Si vacancy with added 3 H near the interface of nitrided SiO2 on 4H-SiC(11-20), site 2.2 Å into 4H-SiC from slab interface 1
functional: r²SCAN
remark: one site in one model; a metastable level in HSE06; the defect moves or rebonds away from this site; includes a wider rearrangement of the stack; its depth differs with its charge; the same calculation in HSE06 missed its lab check
(+3/+2) charge transition level above the VBM of 4H-SiC: 0.15 eV